Simulation summary

ordered Cd₀.₇₅Hg₀.₂₅Te [No. 25] was studied in DFT (LDA) (remark: doubtful: it includes the strain energy of another functional's geometry), where its energy relative to the I-42m order equals 0.271 meV/atom.
Within TM, B₂MgNi₂ [No. 139] is found to have a density of states within about 0.2 eV of the Fermi level of 0.539 states/eV per atom.